DFT results

DFT-r2SCAN predicts that an O atom (bonded to 1 In and 2 Ga at 1.83 to 2.18 Å) in InGaZnO4 in a low-density amorphous state at 4.75 g/cm³ (sample 8, generated by quenching, no defect introduced) (remark: such values missed their lab check; a learned potential made the glass) has a ¹⁷O quadrupole coupling C_Q (eQV_zz/h) of 5.75 MHz and an asymmetry parameter η of the electric field gradient tensor of 0.50.

HSE06 on r2SCAN geometries gives an O atom (bonded to 2 In and 1 Ga; 2.83 Å from the defect) at an O vacancy (charge 0; the missing O was bonded to 1 In and 2 Ga; nearest metals Ga at 1.5 Å, Ga at 1.6 Å, In at 2.3 Å, In at 3.5 Å and Ga at 3.6 Å) in amorphous InGaO_x (In/Ga = 1/1) (remark: such values missed their lab check; a learned potential made the glass; includes a lasting rearrangement of the glass) a ¹⁷O quadrupole coupling C_Q (eQV_zz/h) of 6.08 MHz.

DFT-r2SCAN gives an O atom (bonded to 2 Ga and 1 Zn; 2.82 Å from the defect) at interstitial H (charge +1; as a hydroxyl; nearest metals Zn at 2.4 Å, Zn at 2.6 Å, In at 2.7 Å, In at 2.7 Å and In at 2.8 Å) in amorphous multicomponent oxide with In, Ga and Zn cations in a mole ratio of 2:2:1 (remark: such values missed their lab check; a learned potential made the glass) a ¹⁷O quadrupole coupling C_Q (eQV_zz/h) of 5.75 MHz and an asymmetry parameter η of the electric field gradient tensor of 0.44.

HSE06 on r2SCAN geometries gives an O atom (bonded to 3 In and 1 Ga at 1.85 to 2.39 Å) in amorphous In-Ga-Zn oxide (In:Ga:Zn = 2:1:3) (defect-free, quenched sample 1) (remark: such values missed their lab check; a learned potential made the glass) a ¹⁷O quadrupole coupling C_Q (eQV_zz/h) of -3.30 MHz.

HSE06 on r2SCAN geometries gives an O atom (bonded to 2 Ga and 1 Zn; to 3 Ga and 1 Zn without the defect; 2.49 Å from the defect) at an O vacancy holding one H (charge +1; as H on metal; the missing O was bonded to 1 In, 2 Ga and 1 Zn; nearest metals Ga at 1.8 Å, Ga at 2.1 Å, In at 2.2 Å, Zn at 2.4 Å and Zn at 3.6 Å) in amorphous In-Ga-Zn oxide (In:Ga:Zn = 1:2:1) (remark: such values missed their lab check; a learned potential made the glass) a ¹⁷O quadrupole coupling C_Q (eQV_zz/h) of -5.70 MHz.

HSE06 on r2SCAN geometries predicts that an O atom (bonded to 3 In and 1 Zn; 3.32 Å from the defect) at interstitial H (charge -1; as a hydroxyl; nearest metals In at 2.7 Å, In at 2.8 Å, In at 2.8 Å, Ga at 2.9 Å and Zn at 3.3 Å) in amorphous In-Ga-Zn oxide (In:Ga:Zn = 3:1:2) (remark: such values missed their lab check; a learned potential made the glass; it may ionize in a larger cell; metals trap two of the electrons, and in HSE06 such forms are almost never as stable as charge +1) has a ¹⁷O quadrupole coupling C_Q (eQV_zz/h) of 2.03 MHz.

HSE06 on r2SCAN geometries predicts that an O atom (bonded to 1 Ga and 3 Zn; 2.96 Å from the defect) at an O vacancy holding one H (charge -1; as H on metal; the missing O was bonded to 2 Ga and 2 Zn; nearest metals Ga at 1.3 Å, Zn at 1.8 Å, Zn at 2.1 Å, Zn at 3.2 Å and Zn at 3.4 Å) in amorphous GaZnO_x (Ga/Zn = 1/1) (remark: such values missed their lab check; a learned potential made the glass; metals trap two of the electrons, and in HSE06 such forms are almost never as stable as charge +1) has a ¹⁷O quadrupole coupling C_Q (eQV_zz/h) of 2.81 MHz.

HSE06 on r2SCAN geometries predicts that an O atom (bonded to 2 In and 2 Zn; 3.17 Å from the defect) at an O vacancy (charge 0; the missing O was bonded to 1 In, 1 Ga and 1 Zn; nearest metals Ga at 1.4 Å, In at 1.8 Å, Zn at 2.4 Å, Zn at 3.2 Å and Zn at 3.3 Å) in amorphous multicomponent oxide with In, Ga and Zn cations in a mole ratio of 1:1:2 (remark: such values missed their lab check; a learned potential made the glass) has a ¹⁷O quadrupole coupling C_Q (eQV_zz/h) of 2.41 MHz.

LAK on r2SCAN geometries gives an O atom (bonded to 1 In and 3 Zn; 2.47 Å from the defect) at interstitial H (charge -1; as H on metal; nearest metals Zn at 1.6 Å, Zn at 1.8 Å, Zn at 1.8 Å, Zn at 2.5 Å and Zn at 3.3 Å) in amorphous InZnO_x (In/Zn = 1/3) (remark: such values missed their lab check; a learned potential made the glass; usually not the lowest form at this charge) a ¹⁷O quadrupole coupling C_Q (eQV_zz/h) of 1.63 MHz.

HSE06 on r2SCAN geometries gives an O atom (bonded to 3 Ga; 3.60 Å from the defect) at interstitial H (charge -1; as a hydroxyl; nearest metals Ga at 2.0 Å, Ga at 2.5 Å, Ga at 2.5 Å, Ga at 3.1 Å and Ga at 3.7 Å) in amorphous Ga2O3 (remark: such values missed their lab check; a learned potential made the glass; metals trap two of the electrons, and in HSE06 such forms are almost never as stable as charge +1) a ¹⁷O quadrupole coupling C_Q (eQV_zz/h) of 4.89 MHz.

HSE06 on r2SCAN geometries gives an O atom (bonded to 3 In at 2.06 to 2.13 Å) in glassy In2O3 (sample 4, generated by quenching, no defect introduced) (remark: such values missed their lab check; a learned potential made the glass) a ¹⁷O quadrupole coupling C_Q (eQV_zz/h) of 5.63 MHz.

LAK on r2SCAN geometries gives an O atom (bonded to 1 In and 2 Ga; 3.38 Å from the defect) at interstitial H (charge +1; as a hydroxyl; nearest metals Zn at 2.4 Å, In at 2.5 Å, In at 2.8 Å, Ga at 2.9 Å and Zn at 2.9 Å) in amorphous multicomponent oxide with In, Ga and Zn cations in a mole ratio of 1:3:2 (remark: such values missed their lab check; a learned potential made the glass) a ¹⁷O quadrupole coupling C_Q (eQV_zz/h) of -2.74 MHz.